Calculated properties

Q: What does r²SCAN+rVV10 give for the reaction PH3(g) → PH2* + H* (dissociative adsorption) at the two atoms of one dimer (bare Si and bare Si) on Si₀.₇₅Ge₀.₂₅(001)-(2×1), clean surface (2.41 nm² cell) (remark: one random arrangement of the alloy)?
A: The P-Si bond length of the newly formed bond in the product is 2.27 Å and the H-Si bond length of the newly formed bond in the product is 1.49 Å.

Q: What does r²SCAN+rVV10 give for the reaction PH2C(CH3)3(g) → PH2* + C(CH3)3* (dissociative adsorption; the two halves go to the two atoms of one dimer) at whichever two nearby dimer atoms give the lowest path (bare Si and bare Si) on unpassivated, adsorbate-free Si(001) surface, 2×1 (2.36 nm² cell)?
A: The P-Si bond length of the newly formed bond in the product is 2.27 Å and the C-Si bond length of the newly formed bond in the product is 1.92 Å.

Task: estimate the r²SCAN+rVV10 result for the reaction PH3(g) → PH2* + H* (dissociative adsorption) at the two atoms of one dimer (bare Si and bare Si) on Si₀.₂₅Ge₀.₇₅(001)-(2×1), clean surface (2.51 nm² cell) (remark: one random arrangement of the alloy).
Answer: P-Si bond length of the newly formed bond in the product 2.27 Å and H-Si bond length of the newly formed bond in the product 1.49 Å

Q: What does r²SCAN+rVV10 give for the reaction PH2(tBu) → PH(tBu)* + H* (PH2(tBu) = (tert-butyl)phosphine) on pristine Si₀.₅Ge₀.₅(100) with tilted dimers in a p(2×2) arrangement (1.22 nm² cell) (remark: one random arrangement of the alloy)?
A: The length of the new P-Si bond in the product is 2.26 Å and the length of the new H-Ge bond in the product is 1.54 Å.

Task: estimate the r²SCAN+rVV10 result for the reaction PH3(g) + H* → PH2* + H2(g) (exchange with a surface group; the two bonds swap partners) at a surface Si atom on H-covered Si(001)-(2×1) whose reaction site has one P atom directly underneath (2.36 nm² cell).
Answer: P-Si bond length of the newly formed bond in the product 2.27 Å

Q: What does r²SCAN+rVV10 give for the reaction PH3(g) → PH2* + H* (dissociative adsorption) at the two atoms of one dimer (bare Si and bare Si) on clean Si(001)-(2×1) with one Sn atom in the nearest equivalent top-layer site not bonded to the reaction site (2.36 nm² cell)?
A: The P-Si bond length of the newly formed bond in the product is 2.27 Å and the H-Si bond length of the newly formed bond in the product is 1.49 Å.